Computed values

At the DFT-PBE level, trigonal lanthanum lutetium oxide (P3m1) (remark: doubtful) shows a directional harmonic mean hole mass ⟨1/mh*⟩⁻¹ of 1.152 mₑ.